[r²SCAN] Li2MgZrSe4 (P2/m) (remark: without LO-TO splitting): highest-frequency Γ mode without LO–TO splitting = 312 cm^-1
[r²SCAN] LiRuBi2O6 (R3) (remark: not the ground state; without LO-TO splitting): highest-frequency Γ mode without LO–TO splitting = 664 cm^-1
[GGA-PBEsol] GaB3N3As (R3m), lattice fixed to that of AlB3N3As (remark: without LO-TO splitting): highest-frequency Γ mode without LO–TO splitting = 1163 cm^-1
[EAM (force field)] PtCuAl6 (P4/mmm) (remark: without LO-TO splitting): highest-frequency Γ mode without LO–TO splitting = 308 cm^-1